Calculated properties

transition-state theory with Eckart tunneling on PW6B95-D3(BJ)//ωB97X-D3(BJ) (ωB97X-V for some structures) gives MoI<sub>4</sub> + SiH<sub>2</sub>Cl<sub>2</sub> → Mo(SiHCl<sub>2</sub>)I<sub>3</sub> + HI (silylation, gas phase) (remark: not checked against measurements) a common logarithm of the high-pressure limiting rate coefficient in cm³ molecule⁻¹ s⁻¹ at 100 °C of -29.0, a common logarithm of the high-pressure limiting rate coefficient in cm³ molecule⁻¹ s⁻¹ at 200 °C of -25.9, a common logarithm of the high-pressure limiting rate coefficient in cm³ molecule⁻¹ s⁻¹ at 300 °C of -23.9 and a common logarithm of the high-pressure limiting rate coefficient in cm³ molecule⁻¹ s⁻¹ at 400 °C of -22.4.
transition-state theory with Eckart tunneling on r2SCAN-D4//ωB97X-D3(BJ) gives the gas-phase reaction RhCl₃ + PH₃ → Rh(PH₂)Cl₂ + HCl (remark: the same calculation in ωB97M-V missed its lab check on rates; in ωB97M-V at 300 °C it's limited by collisions, so only an upper bound; a ground state's spin is unsure; needs a change of spin, so may be far slower; overstated, as the saddle lies below the reactants) a log10 k<sub>HPL</sub> (singlet pathway, T = 100 °C, k in cm³/molecule/s) of -9.4, a log10 k<sub>HPL</sub> (singlet pathway, T = 200 °C, k in cm³/molecule/s) of -9.3, a log10 k<sub>HPL</sub> (singlet pathway, T = 300 °C, k in cm³/molecule/s) of -9.3 and a log10 k<sub>HPL</sub> (singlet pathway, T = 400 °C, k in cm³/molecule/s) of -9.3.
transition-state theory with Eckart tunneling on ωB97M-V//ωB97X-D3(BJ) gives the gas-phase ligand exchange NbCl5 + GeH4 → NbHCl4 + GeH3Cl (remark: not checked against measurements) a common logarithm of the high-pressure limiting rate coefficient in cm³ molecule⁻¹ s⁻¹ at 100 °C of -25.3, a common logarithm of the high-pressure limiting rate coefficient in cm³ molecule⁻¹ s⁻¹ at 200 °C of -22.7, a common logarithm of the high-pressure limiting rate coefficient in cm³ molecule⁻¹ s⁻¹ at 300 °C of -21.0 and a common logarithm of the high-pressure limiting rate coefficient in cm³ molecule⁻¹ s⁻¹ at 400 °C of -19.7.
transition-state theory with Eckart tunneling on PBE0-D3(BJ)//ωB97X-D3(BJ) predicts that the gas-phase silylation Sc(Me-amd)3 + SiH4 → Sc(Me-amd)2(SiH3) + HMe-amd (HMe-amd: N,N'-dimethylacetamidine, Me-amd: N,N'-dimethylacetamidinate) (remark: not checked against measurements) has a common logarithm of the high-pressure limiting rate coefficient in cm³ molecule⁻¹ s⁻¹ at 100 °C of -27.4, a common logarithm of the high-pressure limiting rate coefficient in cm³ molecule⁻¹ s⁻¹ at 200 °C of -23.0, a common logarithm of the high-pressure limiting rate coefficient in cm³ molecule⁻¹ s⁻¹ at 300 °C of -21.0 and a common logarithm of the high-pressure limiting rate coefficient in cm³ molecule⁻¹ s⁻¹ at 400 °C of -19.7.
transition-state theory with Eckart tunneling on PW6B95-D3(BJ)//ωB97X-D3(BJ) gives the gas-phase abstraction Cu(P(CH3)3)(acac) + OH → Cu(P(CH2)(CH3)2)(acac) + H2O (acac: acetylacetonate) (remark: not checked against measurements; in ωB97M-V at 300 °C it's limited by collisions, so only an upper bound; overstated, as the saddle lies below the reactants; the pair may be trapped as a complex) a common logarithm of the high-pressure limiting rate coefficient in cm³ molecule⁻¹ s⁻¹ at 100 °C of -9.3, a common logarithm of the high-pressure limiting rate coefficient in cm³ molecule⁻¹ s⁻¹ at 200 °C of -9.2, a common logarithm of the high-pressure limiting rate coefficient in cm³ molecule⁻¹ s⁻¹ at 300 °C of -9.2 and a common logarithm of the high-pressure limiting rate coefficient in cm³ molecule⁻¹ s⁻¹ at 400 °C of -9.2.
transition-state theory with Eckart tunneling on ωB97M-V//ωB97X-D3(BJ) gives the gas-phase protolysis TaH(CH3O)4 + H2 → TaH2(CH3O)3 + CH3OH (remark: this method missed its lab check on rates) a common logarithm of the high-pressure limiting rate coefficient in cm³ molecule⁻¹ s⁻¹ at 100 °C of -29.7, a common logarithm of the high-pressure limiting rate coefficient in cm³ molecule⁻¹ s⁻¹ at 200 °C of -26.0, a common logarithm of the high-pressure limiting rate coefficient in cm³ molecule⁻¹ s⁻¹ at 300 °C of -23.6 and a common logarithm of the high-pressure limiting rate coefficient in cm³ molecule⁻¹ s⁻¹ at 400 °C of -21.8.
transition-state theory with Eckart tunneling on PW6B95-D3(BJ)//ωB97X-D3(BJ) predicts that the protolytic elimination of HCl from SnH<sub>2</sub>Cl<sub>2</sub> + H<sub>2</sub> to form SnH<sub>3</sub>Cl in the gas phase (remark: the same calculation in ωB97M-V missed its lab check on rates) has a common logarithm of the high-pressure limiting rate coefficient in cm³ molecule⁻¹ s⁻¹ at 100 °C of -35.7, a common logarithm of the high-pressure limiting rate coefficient in cm³ molecule⁻¹ s⁻¹ at 200 °C of -30.7, a common logarithm of the high-pressure limiting rate coefficient in cm³ molecule⁻¹ s⁻¹ at 300 °C of -27.4 and a common logarithm of the high-pressure limiting rate coefficient in cm³ molecule⁻¹ s⁻¹ at 400 °C of -25.0.
transition-state theory with Eckart tunneling on PBE0-D3(BJ)//ωB97X-D3(BJ) predicts that the gas-phase ligand exchange Pt(MeCp)(CH3)3 + Al(C2H5)3 → Pt(C2H5)(MeCp)(CH3)2 + Al(C2H5)2(CH3) (remark: not checked against measurements; a lower saddle may exist) has a common logarithm of the high-pressure limiting rate coefficient in cm³ molecule⁻¹ s⁻¹ at 100 °C of -27.0, a common logarithm of the high-pressure limiting rate coefficient in cm³ molecule⁻¹ s⁻¹ at 200 °C of -25.0, a common logarithm of the high-pressure limiting rate coefficient in cm³ molecule⁻¹ s⁻¹ at 300 °C of -23.6 and a common logarithm of the high-pressure limiting rate coefficient in cm³ molecule⁻¹ s⁻¹ at 400 °C of -22.6.
transition-state theory with Eckart tunneling on ωB97M-V//ωB97X-D3(BJ) gives the gas-phase abstraction Rh(EtCp)(CO)2 + Cl → Rh(cyclo[C(CH2CH2)CHCHCHCH])(CO)2 + HCl (remark: not checked against measurements; the pair may be trapped as a complex) a common logarithm of the high-pressure limiting rate coefficient in cm³ molecule⁻¹ s⁻¹ at 100 °C of -10.8, a common logarithm of the high-pressure limiting rate coefficient in cm³ molecule⁻¹ s⁻¹ at 200 °C of -11.1, a common logarithm of the high-pressure limiting rate coefficient in cm³ molecule⁻¹ s⁻¹ at 300 °C of -11.2 and a common logarithm of the high-pressure limiting rate coefficient in cm³ molecule⁻¹ s⁻¹ at 400 °C of -11.3.
transition-state theory with Eckart tunneling on ωB97M-V//ωB97X-D3(BJ) gives the gas-phase protolysis Ru(C2H5)Cp(CO)2 + H2O2 → Ru(OOH)Cp(CO)2 + C2H6 (remark: this method missed its lab check on rates) a common logarithm of the high-pressure limiting rate coefficient in cm³ molecule⁻¹ s⁻¹ at 100 °C of -36.0, a common logarithm of the high-pressure limiting rate coefficient in cm³ molecule⁻¹ s⁻¹ at 200 °C of -31.5, a common logarithm of the high-pressure limiting rate coefficient in cm³ molecule⁻¹ s⁻¹ at 300 °C of -28.5 and a common logarithm of the high-pressure limiting rate coefficient in cm³ molecule⁻¹ s⁻¹ at 400 °C of -26.3.
transition-state theory with Eckart tunneling on PBE0-D3(BJ)//ωB97X-D3(BJ) gives the bimolecular gas-phase exchange Mo(CH<sub>3</sub>)Cl<sub>4</sub> + Al(CH<sub>3</sub>)<sub>3</sub> → Mo(CH<sub>3</sub>)<sub>2</sub>Cl<sub>3</sub> + Al(CH<sub>3</sub>)<sub>2</sub>Cl (remark: not checked against measurements; in ωB97M-V at 300 °C it's limited by collisions, so only an upper bound; overstated, as the saddle lies below the reactants) a common logarithm of the high-pressure limiting rate coefficient in cm³ molecule⁻¹ s⁻¹ at 100 °C of -9.5, a common logarithm of the high-pressure limiting rate coefficient in cm³ molecule⁻¹ s⁻¹ at 200 °C of -9.5, a common logarithm of the high-pressure limiting rate coefficient in cm³ molecule⁻¹ s⁻¹ at 300 °C of -9.9 and a common logarithm of the high-pressure limiting rate coefficient in cm³ molecule⁻¹ s⁻¹ at 400 °C of -10.6.
transition-state theory with Eckart tunneling on ωB97M-V//ωB97X-D3(BJ) gives the gas-phase abstraction Cu(P(CH3)3)(acac) + O → Cu(CH3C(O)CHC(CH2)O)(P(CH3)3) + OH (acac: acetylacetonate) (remark: not checked against measurements; overstated, as the saddle lies below the reactants; the pair may be trapped as a complex) a common logarithm of the high-pressure limiting rate coefficient in cm³ molecule⁻¹ s⁻¹ at 100 °C of -9.6, a common logarithm of the high-pressure limiting rate coefficient in cm³ molecule⁻¹ s⁻¹ at 200 °C of -10.2, a common logarithm of the high-pressure limiting rate coefficient in cm³ molecule⁻¹ s⁻¹ at 300 °C of -10.7 and a common logarithm of the high-pressure limiting rate coefficient in cm³ molecule⁻¹ s⁻¹ at 400 °C of -11.0.